With revPBE, we obtain for an ultrathin sheet of W3Se5S a calculated smallest direct gap of 1.546 eV.